Computed values

Within ωB97X-D3(BJ), the RhClF5···TiCl3F product complex formed by gas-phase ligand exchange between RhF6 and TiCl4 (quartet PES) is found to have a r(Rh–F) of the scissile bond of 4.38 Å, a Mayer bond order of the Rh–F bond broken in the reaction of 0.00, a r(Ti–Cl) of the scissile bond of 3.93 Å, a Mayer bond order of the Ti–Cl bond broken in the reaction of 0.00, a d(Rh–Cl) for the bond formed by the reaction of 2.25 Å and a Mayer bond order for the rhodium–chlorine bond established in the course of the reaction of 0.94.